Computed values

Q: What does rev-vdW-DF2 give for solid Fe(C7H7O2)(C5H5) (C7H7O2 has SMILES COC([O-])=C1C=CC=C1) (molecular crystal, space group P21/c, 8 formula units per primitive cell)?
A: The average Fe-C bond distance is 2.035 angstrom, the shortest O···H contact between neighbouring molecules is 2.17 angstrom, the shortest C···H contact between neighbouring molecules is 2.66 angstrom and the shortest H···H contact between neighboring molecules is 2.18 angstrom.